Simulation summary

Crystal, Symmetry, Functional, Drude plasma frequency [eV], Root-mean-square Fermi velocity [×10⁵ m/s], ρ·λ [×10⁻¹⁶ Ω m²], Lowest plasma frequency ωp [eV], Largest intraband plasma frequency [eV], Resistivity–mean free path product along the best axis [×10⁻¹⁶ Ω m²]
Ca6AuIn5, Cmmm, DFT-r2SCAN, 5.08, 7.39, 15.3, 4.87, 5.21, 14.4